formula; symmetry; functional; remark; elastic Debye temperature [K]
HgPb2Sn intermetallic; Cm; PET-OMAD-S (machine-learned potential); doubtful; 85.60